Simulation summary

Compound; System; Functional; Remark; Result
NH2/OH/NH-terminated a-Si2N2O (1.7, 3.4 and 3.4 groups/nm², respectively); "etch step (*NH)(*O)SiF2 + HCl(g) → (*O)SiClF2···*NH2 (HCl adding across the Si-N back bond; once the site has reacted with 1 HF), at the Si initially coordinated to two F (1.58, 1.60 Å), one O (1.62 Å) and one N (1.68 Å), 1.18 nm² surface cell"; HSE06-D3(BJ)//r2SCAN+rVV10; "r2SCAN+rVV10 missed its lab check on barriers; a higher saddle may lie on the way; a lower path may exist; its edge-sharing tetrahedra may be unusually reactive; one patch of a glass that a learned potential made; one site of one small amorphous model; other bonds change too; the saddle covers only a later part of the step; the surface is metastable, as it has a lower form"; "kinetic barrier from the starting point of the reaction pathway 0.70 eV; TS energy relative to isolated reactants -0.15 eV"
hydrogen-covered germanium (111) surface; reaction Cl(g) + H* → HCl(g) (abstraction by a radical) at a surface Ge atom, A = 1.25 nm² per surface cell; rev-vdW-DF2//r2SCAN+rVV10; r2SCAN+rVV10 missed its lab check on barriers; "barrier height referenced to the adsorbed state 0.34 eV; ETS relative to separated reactants -1.54 eV; reverse barrier from the adsorbed products 0.53 eV"
Ge(100)-p(2×2) (bare surface, buckled dimers); reaction SiH3Cl → SiH3* + Cl*, A = 1.28 nm² per cell; HSE06-D3(BJ)//r2SCAN+rVV10; "r2SCAN+rVV10 missed its lab check on barriers; a lower path may exist"; "surface reaction barrier starting from the adsorbed state 0.26 eV; ETS relative to the separated reactants -0.32 eV"
hydrogenated amorphous silicon carbonitride (SiCN:H) with 39% H (modelled as Si36N22C28H54); reaction Si-H + H2S → Si-SH + H2 of one molecule with one Si-H bond, at the bond with the lowest transition state found; r2SCAN on r2SCAN+rVV10 geometries; "barely checked against measurements; the glass is a bond-switching model; probably about 0.2 eV too low, to judge by coupled cluster on molecules"; barrier height from the molecule's lowest-energy configuration adjacent to the bond 1.81 eV
methylated amorphous SiO2 (a model of SiOCH), with 2.8 Si-CH3 and 1.4 OH per nm²; "reaction O-[C3H9Si]* + Ir(acac)3 → O-Ir(acac)2* + [C3H9Si]acac (Ir(acac)3 = tris(acetylacetonato)iridium) at a full inhibitor layer of (dimethylamino)trimethylsilane (bound by SiMe3(NMe2) + H* → SiC3H9* + C2H7N; 0.7 per nm²), 1.45 nm² cell"; HSE06-D3(BJ)//r2SCAN+rVV10; "not checked against measurements; crowded by its periodic images; from a constrained structure, not a true saddle; one patch of a glass that a learned potential made; the slab may have a lower form"; surface reaction barrier starting from the adsorbed state 4.46 eV
otherwise clean 2×1-reconstructed Si(001) under an in-plane strain of −3.0%; "reaction SiH2Cl* → SiHCl* + H* (decomposition of an adsorbed fragment; the group's H moves to a surface Si atom that is two bonds from its site, and its Si atom bonds to a surface Si atom that is two bonds from its site) at the two atoms of one dimer (Si-SiH2Cl and Si-Cl), A = 2.22 nm² per surface cell"; RPBE//r2SCAN+rVV10; "r2SCAN+rVV10 missed its lab check on barriers; a state with two lone dangling bonds may have a lower, spin-polarized form; the saddle may be that of another motion"; "activation energy Ea 1.05 eV; activation energy of the reverse reaction 1.49 eV"
amorphous Si3N4 with 4.3 NH2 and 4.3 NH per nm², carrying the product of N-H* + Ru(EtCp)(dmpd) → N-Ru(EtCp)* + Hdmpd; reaction Ru(EtCp)* + H2 → RuH(EtCp)* + H* (with that H on an atom that held the fragment), 1.16 nm² cell; HSE06-D3(BJ)//r2SCAN+rVV10; "not checked against measurements; a higher saddle may lie on the way; an unconfirmed saddle; includes a rearrangement of the surface; its edge-sharing tetrahedra may be unusually reactive; one patch of a glass that a learned potential made; the precursor's own reaction is doubtful; the reference surface relaxed to a lower form; the slab has a lower form"; surface reaction barrier starting from the adsorbed state 0.80 eV
amorphous HfO2 with 6.7 OH per nm²; "reaction C4H10N* + H* → BuNH2 at a full inhibitor layer of butylamine (bound by BuNH2 + OH* → C4H10N* + H2O; 4.2 per nm²), 1.19 nm² cell"; ωB97M-V//r2SCAN+rVV10; "r2SCAN+rVV10 missed its lab check on layers' densities and losses; one patch of a glass that a learned potential made"; "reaction barrier 0.82 eV; heat of reaction at the DFT energy level (ΔE), to adsorbed products 0.17 eV; ΔE_rxn (separated products) 1.19 eV; desorption energy E_des of the gas-phase product 1.02 eV"
TiN(111), with a full layer of O in the places of the next N, and H on one O in three; "reaction O-[C5H13O2Si]* + MoCl5 → O-MoCl4* + [C5H13O2Si]Cl at a full inhibitor layer of trimethoxy(propyl)silane (bound by Si(nPr)(OMe)3 + H* → SiC5H13O2* + CH4O; 1.8 per nm²), 1.62 nm² cell"; optB88-vdW//r2SCAN+rVV10; "not checked against measurements; the adsorbed precursor is ionized, so this holds only at about one per cell"; surface reaction barrier starting from the adsorbed state 2.30 eV
H-capped In0.5Ga0.5P(001)-2×2; "reaction PH3(g) + H* → PH2* + H2(g) (exchange with a surface group; the molecule's H atom bonds to the surface group's H atom, and the rest of the molecule stays on the surface) at a surface P atom, one H atom per surface dimer, 1.28 nm² supercell"; r2SCAN+rVV10; "not checked against measurements; one random arrangement of the alloy"; "barrier height referenced to the adsorbed state 1.67 eV; ETS relative to separated reactants 1.30 eV; reverse barrier from the adsorbed products 0.79 eV; overall energy barrier including desorption (largest rise from any state to a later one) 1.67 eV"
fluorinated anatase TiO2(101) at an F density of 10.3 per nm²; ligand transfer F* + SiCl2(CH3)2 → Cl* + SiFCl(CH3)2, which hands Cl to a top Ti atom (originally bonded to 4 O and 2 F), surface area of 1.16 nm² per cell; rev-vdW-DF2//r2SCAN+rVV10; r2SCAN+rVV10 missed its lab check on barriers; "E(TS) − E(adsorbed state) 1.26 eV; transition state energy with respect to the separated reactants 0.96 eV; reverse barrier from the adsorbed products 0.69 eV"
fluorinated α-Al2O3(0001), with 15.3 bridging F per nm²; etch step *AlF3 + *O + HF(g) + HF(g) → *AlF3-F + *O-H + HF(g) (HF splitting its H-F bond over AlF3 and O, with a second HF as the proton's relay), surface area of 1.37 nm² per cell; r2SCAN+rVV10; "not checked against measurements; a lower path may exist; a surface atom is also pulled from its site"; "E(TS) − E(adsorbed state) 3.54 eV; transition state energy with respect to the separated reactants 2.96 eV; reverse barrier from the adsorbed products 3.06 eV"
Si0.5Ge0.5(100)-(2×1), with one F on each dimer atom; etch step F(g) → F (on its neighbour Si), with the surface's Si-Si parted (the first reaction of F• near the Ge-Si dimer bond of (*Ge)2(*SiF)GeF), 1.22 nm² cell; RPBE//r2SCAN+rVV10; "r2SCAN+rVV10 missed its lab check on barriers; a barrierless path may exist; a lower path may exist; another bond may react more easily; its electronic state is in doubt; one random arrangement of the alloy; semilocal DFT tends to lower or remove radicals' barriers; the etchant has already bound at the start; the saddle may be that of another motion"; "activation energy referenced to the starting configuration of the path 0.29 eV; transition state energy with respect to the separated reactants -2.67 eV"
otherwise H-terminated Si0.75Ge0.25(001)-(2×1), coherently strained to Si (−1.0% strain); reaction SiHCl3(g) → SiHCl2* + Cl* (dissociative adsorption) at the two atoms of one dimer (bare Ge and bare Ge), A = 2.36 nm² per surface cell; r2SCAN+rVV10; "this method missed its lab check on barriers; one random arrangement of the alloy"; "barrier height referenced to the adsorbed state 0.39 eV; ETS relative to separated reactants -0.01 eV; activation energy of the reverse reaction 1.68 eV; effective energy barrier (largest climb from any state to any later state on the path) 0.39 eV"
adsorbate-free α-MoO3(010); ligand transfer O* + BBr3 → O-BBr2* + Br*, which hands Br to a top Mo atom (originally bonded to 6 O), surface area of 1.29 nm² per cell; r2SCAN+rVV10; "not checked against measurements; a higher saddle may lie on the way; its electronic state is in doubt; the slab may be too thin"; "E(TS) − E(adsorbed state) 0.46 eV; overall activation barrier (maximum energy increase from any state to a subsequent one) 0.46 eV"
amorphous InGaZnO4 surface with an OH density of 6.9 nm⁻²; "reaction O-ZnEt* + H2O → O-Zn(OH)* + C2H6 (co-reactant's ligand exchange; following O-H* + ZnEt2 → O-ZnEt* + C2H6; the grafted Zn is bonded to two O of the surface), A = 1.16 nm² per surface cell"; ωB97M-V//r2SCAN+rVV10; "r2SCAN+rVV10 missed its lab check on barriers; one patch of a glass that a learned potential made; the barrier may be largely the molecule's release from another site"; "barrier height referenced to the adsorbed state 1.42 eV; ETS relative to separated reactants 0.49 eV; reverse barrier from the adsorbed products 1.21 eV"
bare Ru(0001); "reaction RuO4 → RuO3* + O* at a full inhibitor layer of acetic acid (bound by AcOH → C2H3O2* + ½ H2; 7.6 per nm²), less one molecule per cell,, 1.57 nm² cell"; optB88-vdW//r2SCAN+rVV10; "not checked against measurements; its electronic state is in doubt"; surface reaction barrier starting from the adsorbed state 0.73 eV
hydroxylated monoclinic ZrO2(-111), with 4.5 bridging OH per nm²; "reaction O-Hf(NMe2)3* + H2O → O-Hf(NMe2)2(OH)* + HNMe2 (co-reactant's ligand exchange; following O-H* + Hf(NMe2)4 → O-Hf(NMe2)3* + HNMe2; the grafted Hf is bonded to two O of the surface), 1.33 nm² cell"; rev-vdW-DF2//r2SCAN+rVV10; "r2SCAN+rVV10 missed its lab check on barriers; the barrier may be largely the molecule's release from another site"; "barrier height referenced to the adsorbed state 1.23 eV; ETS relative to separated reactants 0.12 eV; reverse barrier from the adsorbed products 0.93 eV"